{"compound": "RuEu2H6(110) surface", "space_group": "#225", "system": "film 7.8 angstroms in thickness", "method": "DFT (r2SCAN)", "magnetic moment per atom [μ_B/atom]": 1.56}